Computed values

The reaction Ru(acac)2(CO)2 → Ru(acac)2(CO)* + CO* (Ru(acac)2(CO)2 = bis(acetylacetonato)dicarbonylruthenium) at a full inhibitor layer of aniline (bound by aniline → C6H6N* + ½ H2; 1.9 per nm²), less one molecule per cell, on clean (0001) facet of Ru (10 Pa gas pressure, 1.57 nm² cell) was studied in transition-state theory on optB88-vdW//r²SCAN+rVV10 (remark: not checked against measurements; with estimated vibrations), where its log10 of the net rate per site in s⁻¹, ignoring competing reactions (150 °C) equals 4.1, its log10 of the net rate per site in s⁻¹, ignoring competing reactions (250 °C) equals 4.0 and its log10 of the net rate per site in s⁻¹, ignoring competing reactions (350 °C) equals 3.9.
The reaction HfCl4 → HfCl3* + Cl* at a full inhibitor layer of diethyl sulfide (bound by Et2S → C2H5S* + C2H5*; 2.7 per nm²) on clean (110) facet of W (10 Pa gas pressure, 1.48 nm² cell) was studied in transition-state theory on r²SCAN+rVV10 (remark: not checked against measurements; from a constrained structure, not a true saddle; the product can fall back, so it assumes a further step that takes 1 s; the top may be a constrained point on the way into the layer; with estimated vibrations), where its log10 of the net rate per site in s⁻¹, ignoring competing reactions (150 °C) equals -3.6, its log10 of the net rate per site in s⁻¹, ignoring competing reactions (250 °C) equals -4.7 and its log10 of the net rate per site in s⁻¹, ignoring competing reactions (350 °C) equals -6.2.
Within transition-state theory on r²SCAN+rVV10, the reaction Ru(tmm)(CO)3 → Ru(tmm)(CO)2* + CO (Ru(tmm)(CO)3 = tricarbonyl(trimethylenemethane)ruthenium) at a full inhibitor layer of acetic acid (bound by AcOH + OH* → C2H3O2* + H2O; 3.4 per nm²), less one molecule per cell, on a-SiO2 with a surface OH coverage of 4.1 per nm² (10 Pa gas pressure, 1.45 nm² cell) (remark: not checked against measurements; one patch of a glass that a learned potential made; the slab has a lower form; with estimated vibrations) is found to have a log10 of the net rate per site in s⁻¹, ignoring competing reactions (150 °C) of -17.0, a log10 of the net rate per site in s⁻¹, ignoring competing reactions (250 °C) of -14.1 and a log10 of the net rate per site in s⁻¹, ignoring competing reactions (350 °C) of -12.1.
Within transition-state theory on HSE06-D3(BJ)//r²SCAN+rVV10, the reaction C2H5S* → C2H4 + S* + H* at a full inhibitor layer of ethanethiol (bound by EtSH + OH* → C2H5S* + H2O; 3.3 per nm²) on a-HfO2 with a surface OH coverage of 6.7 per nm² (slab cell with a surface area of 1.19 nm²) (remark: r2SCAN+rVV10 missed its lab check on layers' densities and losses; one patch of a glass that a learned potential made; the reference surface relaxed to a lower form; with estimated vibrations) is found to have a log10 of the net rate per site in s⁻¹, ignoring competing reactions (150 °C) of -11.6, a log10 of the net rate per site in s⁻¹, ignoring competing reactions (250 °C) of -7.0, a log10 of the net rate per site in s⁻¹, ignoring competing reactions (350 °C) of -3.9 and a log10 of the net rate per site in s⁻¹, ignoring competing reactions (450 °C) of -1.6.
The reaction O-H* + Hf(OiPr)4 → O-Hf(OiPr)3* + iPrOH (Hf(OiPr)4 = tetraisopropoxohafnium) on β-Si3N4(0001) surface with OH and NH densities of 6.0 and 6.0 nm⁻², respectively (10 Pa gas pressure, 1.50 nm² cell) was studied in transition-state theory on rev-vdW-DF2//r²SCAN+rVV10 (remark: this method missed its lab check on sticking probabilities; the slab has a lower form), where its log10 of the net rate per site in s⁻¹, ignoring competing reactions (150 °C) equals 4.1, its log10 of the net rate per site in s⁻¹, ignoring competing reactions (250 °C) equals 4.0, its log10 of the net rate per site in s⁻¹, ignoring competing reactions (350 °C) equals 3.3 and its log10 of the net rate per site in s⁻¹, ignoring competing reactions (450 °C) equals 2.3.
The reaction O-H* + GaMe3 → O-GaMe2* + CH4 (GaMe3 = trimethylgallium) on a-Al2O3 with a surface OH coverage of 7.2 per nm² (10 Pa gas pressure, 1.11 nm² cell) was studied in transition-state theory on ωB97M-V//r²SCAN+rVV10 (remark: r2SCAN+rVV10 missed its lab check on sticking probabilities; includes a surface proton's move; one patch of a glass that a learned potential made; the slab has a lower form), where its log10 of the net rate per site in s⁻¹, ignoring competing reactions (150 °C) equals 4.4, its log10 of the net rate per site in s⁻¹, ignoring competing reactions (250 °C) equals 4.3, its log10 of the net rate per site in s⁻¹, ignoring competing reactions (350 °C) equals 4.1 and its log10 of the net rate per site in s⁻¹, ignoring competing reactions (450 °C) equals 3.7.
The reaction RuCp2 → C10H9Ru* + H* (by C-H scission; RuCp2 = bis(cyclopentadienyl)ruthenium) at a full inhibitor layer of acetylacetone (enol) (bound by Hacac → C5H7O2* + ½ H2; 2.7 per nm²), less one molecule per cell, on clean (111) facet of Cu (10 Pa gas pressure, 1.48 nm² cell) was studied in transition-state theory on optB88-vdW//r²SCAN+rVV10 (remark: not checked against measurements; assumes that the H is carried off; the inhibitors move aside, over an unknown barrier; with estimated vibrations), where its log10 of the net rate per site in s⁻¹, ignoring competing reactions (150 °C) equals -4.7, its log10 of the net rate per site in s⁻¹, ignoring competing reactions (250 °C) equals -3.5 and its log10 of the net rate per site in s⁻¹, ignoring competing reactions (350 °C) equals -2.9.